First-principles data

* YCo<sub>2</sub>CmO<sub>6</sub> [Pmc2<sub>1</sub>]: r²SCAN+U per-atom curium 5f orbital population (occupied states) 7.1, occupied Cm 5f band center relative to the VBM -0.75 eV, electron occupation of the 2p subshell per oxygen atom 4.9, oxygen 2p band centre (filled states only, valence band top at zero) -3.15 eV
* C<sub>12</sub>H<sub>12</sub>N<sub>4</sub>O<sub>8</sub>P<sub>2</sub>Zn<sub>2</sub> [P2<sub>1</sub>/c]: r²SCAN+rVV10 electron occupation of the 3d subshell per zinc atom 9.9, zinc 3d band centre (filled states only, valence band top at zero) -4.16 eV, electron occupation of the 2p subshell per carbon atom 2.8, carbon 2p band centre (filled states only, valence band top at zero) -4.85 eV, electron occupation of the 3p subshell per phosphorus atom 1.1, phosphorus 3p band centre (filled states only, valence band top at zero) -5.29 eV
* ZrRhPtGa [I-4m2]: DFT (r2SCAN) electron occupation of the 4s subshell per gallium atom 1.2, normalized first moment of the occupied Ga 4s projected density of states about E<sub>F</sub> -7.56 eV, electron occupation of the 4p subshell per gallium atom 2.4, normalized first moment of the occupied Ga 4p projected density of states about E<sub>F</sub> -3.91 eV
* Ba<sub>2</sub>PdAgAl<sub>6</sub> [R-3m]: DFT (r2SCAN) electron occupation of the 3p subshell per aluminum atom 2.4, normalized first moment of the occupied Al 3p projected density of states about E<sub>F</sub> -3.01 eV
* EuYTl<sub>2</sub> [P4/mmm]: DFT (r2SCAN) electron occupation of the 6s subshell per thallium atom 1.3, normalized first moment of the occupied Tl 6s projected density of states about E<sub>F</sub> -6.86 eV, electron occupation of the 6p subshell per thallium atom 2.1, normalized first moment of the occupied Tl 6p projected density of states about E<sub>F</sub> -1.75 eV
* Ca2CuWO6 [P21/c]: r²SCAN+U electron occupation of the 3d subshell per copper atom 9.2, copper 3d band centre (filled states only, valence band top at zero) -3.50 eV, electron occupation of the 5d subshell per tungsten atom 3.0, tungsten 5d band centre (filled states only, valence band top at zero) -4.54 eV, electron occupation of the 2p subshell per oxygen atom 5.1, oxygen 2p band centre (filled states only, valence band top at zero) -2.58 eV
* Sc3In3UTe8 [R-3m]: r²SCAN+rVV10 electron occupation of the 5f subshell per uranium atom 2.9, normalized first moment of the occupied U 5f projected density of states about E<sub>F</sub> -0.67 eV, electron occupation of the 5s subshell per tellurium atom 1.7, normalized first moment of the occupied Te 5s projected density of states about E<sub>F</sub> -11.13 eV, electron occupation of the 5p subshell per tellurium atom 4.5, normalized first moment of the occupied Te 5p projected density of states about E<sub>F</sub> -2.70 eV
* CsRb<sub>2</sub>BiCl<sub>6</sub> [P2<sub>1</sub>/c]: r²SCAN+rVV10 electron occupation of the 6p subshell per bismuth atom 1.8, electron occupation of the 3p subshell per chlorine atom 5.6, chlorine 3p band centre (filled states only, valence band top at zero) -1.39 eV
* K<sub>3</sub>Pu<sub>2</sub>ZrS<sub>6</sub> [C2/m]: r²SCAN+rVV10 electron occupation of the 3p subshell per sulfur atom 4.8, normalized first moment of the occupied S 3p projected density of states about E<sub>F</sub> -3.91 eV
* RuSbTe [P2<sub>1</sub>]: DFT (r2SCAN) electron occupation of the 4d subshell per ruthenium atom 7.5, ruthenium 4d band centre (filled states only, valence band top at zero) -2.09 eV, electron occupation of the 5s subshell per antimony atom 1.7, antimony 5s band centre (filled states only, valence band top at zero) -9.12 eV, electron occupation of the 5p subshell per antimony atom 3.2, antimony 5p band centre (filled states only, valence band top at zero) -2.95 eV
* V2Br5Cl [P1]: r²SCAN+U+rVV10 electron occupation of the 3d subshell per vanadium atom 3.5, vanadium 3d band centre (filled states only, valence band top at zero) -1.72 eV, electron occupation of the 4p subshell per bromine atom 5.3, bromine 4p band centre (filled states only, valence band top at zero) -2.04 eV, electron occupation of the 3p subshell per chlorine atom 5.4, chlorine 3p band centre (filled states only, valence band top at zero) -2.82 eV
* NiTiSnSe<sub>3</sub> [P2<sub>1</sub>/m]: r²SCAN+rVV10 electron occupation of the 3d subshell per nickel atom 8.9, normalized first moment of the occupied Ni 3d projected density of states about E<sub>F</sub> -1.91 eV, electron occupation of the 3d subshell per titanium atom 2.7, normalized first moment of the occupied Ti 3d projected density of states about E<sub>F</sub> -3.04 eV, electron occupation of the 5s subshell per tin atom 1.9, normalized first moment of the occupied Sn 5s projected density of states about E<sub>F</sub> -6.49 eV
* potassium copper phosphate (KCuPO<sub>4</sub>) [Cmce]: r²SCAN+U electron occupation of the 3p subshell per potassium atom 6.0, potassium 3p band centre (filled states only, valence band top at zero) -11.26 eV, electron occupation of the 3d subshell per copper atom 9.2, copper 3d band centre (filled states only, valence band top at zero) -3.46 eV, electron occupation of the 3p subshell per phosphorus atom 1.1, phosphorus 3p band centre (filled states only, valence band top at zero) -5.01 eV
* Ti<sub>2</sub>MnRh<sub>3</sub> [Cmmm]: DFT (r2SCAN) electron occupation of the 3d subshell per titanium atom 2.7, normalized first moment of the occupied Ti 3d projected density of states about E<sub>F</sub> -3.00 eV, electron occupation of the 3d subshell per manganese atom 5.5, normalized first moment of the occupied Mn 3d projected density of states about E<sub>F</sub> -3.28 eV, electron occupation of the 4d subshell per rhodium atom 8.4, normalized first moment of the occupied Rh 4d projected density of states about E<sub>F</sub> -3.42 eV
* Y<sub>3</sub>NiIn<sub>2</sub>Ga<sub>3</sub> [P-62m]: DFT (r2SCAN) electron occupation of the 5p subshell per indium atom 2.3, normalized first moment of the occupied In 5p projected density of states about E<sub>F</sub> -2.42 eV, electron occupation of the 4s subshell per gallium atom 1.1, normalized first moment of the occupied Ga 4s projected density of states about E<sub>F</sub> -6.72 eV, electron occupation of the 4p subshell per gallium atom 2.3, normalized first moment of the occupied Ga 4p projected density of states about E<sub>F</sub> -3.10 eV
* Au2NdGe2 [No. 139]: DFT (r2SCAN) electron occupation of the 5d subshell per neodymium atom 2.2, normalized first moment of the occupied Nd 5d projected density of states about E<sub>F</sub> -2.74 eV, electron occupation of the 5d subshell per gold atom 9.6, normalized first moment of the occupied Au 5d projected density of states about E<sub>F</sub> -5.36 eV, electron occupation of the 4s subshell per germanium atom 1.4, normalized first moment of the occupied Ge 4s projected density of states about E<sub>F</sub> -9.37 eV
* Nd3Rh4Ge13 [Pm-3n]: DFT (r2SCAN) electron occupation of the 4p subshell per germanium atom 2.5, normalized first moment of the occupied Ge 4p projected density of states about E<sub>F</sub> -3.37 eV
* ThSr2F8 [No. 139]: DFT (r2SCAN) electron occupation of the 6d subshell per thorium atom 1.1, thorium 6d band centre (filled states only, valence band top at zero) -2.14 eV, electron occupation of the 5f subshell per thorium atom 0.6, thorium 5f band centre (filled states only, valence band top at zero) -1.18 eV, electron occupation of the 2p subshell per fluorine atom 5.6, fluorine 2p band centre (filled states only, valence band top at zero) -1.12 eV
* Rb<sub>5</sub>Ce<sub>2</sub>Cl<sub>12</sub> [C2/m]: r²SCAN+U electron occupation of the 4p subshell per rubidium atom 6.0, normalized first moment of the occupied Rb 4p projected density of states about E<sub>F</sub> -9.73 eV, electron occupation of the 5d subshell per cerium atom 1.8, electron occupation of the 4f subshell per cerium atom 1.0, normalized first moment of the occupied Ce 4f projected density of states about E<sub>F</sub> -0.80 eV, electron occupation of the 3p subshell per chlorine atom 5.5
* Tl2PdI2Cl4 [C2/m]: r²SCAN+rVV10 electron occupation of the 6s subshell per thallium atom 2.0, thallium 6s band centre (filled states only, valence band top at zero) -3.85 eV, electron occupation of the 6p subshell per thallium atom 0.8, electron occupation of the 4d subshell per palladium atom 8.7, palladium 4d band centre (filled states only, valence band top at zero) -2.96 eV, electron occupation of the 5p subshell per iodine atom 5.0
* V<sub>5</sub>Pt<sub>4</sub>Ga [P4/mmm]: DFT (r2SCAN) electron occupation of the 3d subshell per vanadium atom 3.9, normalized first moment of the occupied V 3d projected density of states about E<sub>F</sub> -1.80 eV, electron occupation of the 5d subshell per platinum atom 8.8, normalized first moment of the occupied Pt 5d projected density of states about E<sub>F</sub> -4.31 eV, electron occupation of the 4s subshell per gallium atom 1.1, normalized first moment of the occupied Ga 4s projected density of states about E<sub>F</sub> -7.15 eV
* Lu5Re2C7 [Cmmm]: DFT (r2SCAN) electron occupation of the 5d subshell per lutetium atom 2.1, normalized first moment of the occupied Lu 5d projected density of states about E<sub>F</sub> -3.84 eV, electron occupation of the 4f subshell per lutetium atom 14, normalized first moment of the occupied Lu 4f projected density of states about E<sub>F</sub> -4.34 eV, electron occupation of the 5d subshell per rhenium atom 5.5, normalized first moment of the occupied Re 5d projected density of states about E<sub>F</sub> -3.60 eV
* K<sub>3</sub>Y<sub>2</sub>InSe<sub>6</sub> [C2/m]: r²SCAN+rVV10 electron occupation of the 4p subshell per selenium atom 4.9, selenium 4p band centre (filled states only, valence band top at zero) -1.46 eV
* ScMn<sub>2</sub>Si<sub>2</sub> [Pbcm]: DFT (r2SCAN) electron occupation of the 3d subshell per scandium atom 2.0, normalized first moment of the occupied Sc 3d projected density of states about E<sub>F</sub> -2.28 eV, electron occupation of the 3d subshell per manganese atom 5.9, normalized first moment of the occupied Mn 3d projected density of states about E<sub>F</sub> -2.42 eV, electron occupation of the 3p subshell per silicon atom 3.1, normalized first moment of the occupied Si 3p projected density of states about E<sub>F</sub> -3.63 eV
* PtAgIn<sub>4</sub> [P4/mmm]: DFT (r2SCAN) electron occupation of the 5d subshell per platinum atom 9.0, normalized first moment of the occupied Pt 5d projected density of states about E<sub>F</sub> -3.50 eV, electron occupation of the 4d subshell per silver atom 9.7, normalized first moment of the occupied Ag 4d projected density of states about E<sub>F</sub> -5.63 eV, electron occupation of the 5s subshell per indium atom 1.2, normalized first moment of the occupied In 5s projected density of states about E<sub>F</sub> -5.67 eV
* Ca<sub>2</sub>Ni<sub>4</sub>Ge<sub>3</sub>Si [P-4m2]: DFT (r2SCAN) electron occupation of the 3p subshell per silicon atom 3.1, normalized first moment of the occupied Si 3p projected density of states about E<sub>F</sub> -3.55 eV
* BaNp<sub>6</sub>F<sub>25</sub> [R-3m]: r²SCAN+U electron occupation of the 5p subshell per barium atom 6.0, normalized first moment of the occupied Ba 5p projected density of states about E<sub>F</sub> -13.02 eV, electron occupation of the 6d subshell per neptunium atom 1.1, normalized first moment of the occupied Np 6d projected density of states about E<sub>F</sub> -6.55 eV, electron occupation of the 5f subshell per neptunium atom 3.6, normalized first moment of the occupied Np 5f projected density of states about E<sub>F</sub> -2.38 eV
* Ca<sub>4</sub>RhAu<sub>3</sub> [R-3m]: DFT (r2SCAN) electron occupation of the 4d subshell per rhodium atom 9.0, normalized first moment of the occupied Rh 4d projected density of states about E<sub>F</sub> -1.54 eV, electron occupation of the 5d subshell per gold atom 9.8, normalized first moment of the occupied Au 5d projected density of states about E<sub>F</sub> -4.83 eV
* Cu2ScLa [No. 166]: DFT (r2SCAN) electron occupation of the 3d subshell per copper atom 9.7, normalized first moment of the occupied Cu 3d projected density of states about E<sub>F</sub> -3.39 eV
* LiGeTaO5 [C2/c]: DFT (r2SCAN) electron occupation of the 4s subshell per germanium atom 0.5, germanium 4s band centre (filled states only, valence band top at zero) -7.17 eV, electron occupation of the 4p subshell per germanium atom 0.9, germanium 4p band centre (filled states only, valence band top at zero) -4.02 eV, electron occupation of the 5d subshell per tantalum atom 2.3, tantalum 5d band centre (filled states only, valence band top at zero) -3.66 eV
* Sc<sub>2</sub>ZrTiO [P4/mmm]: DFT (r2SCAN) electron occupation of the 2p subshell per oxygen atom 4.9, normalized first moment of the occupied O 2p projected density of states about E<sub>F</sub> -6.52 eV
* YbIn<sub>2</sub>S<sub>4</sub> [Cccm]: DFT (r2SCAN) electron occupation of the 3p subshell per sulfur atom 4.7, sulfur 3p band centre (filled states only, valence band top at zero) -4.30 eV